At the r²SCAN level, ZnPt3Sr2As4 in P-4m2 shows a reflectance (450 nm) of 37 %, a reflectance (550 nm) of 37 %, a reflectance (633 nm) of 48 % and a reflectance (650 nm) of 50 %.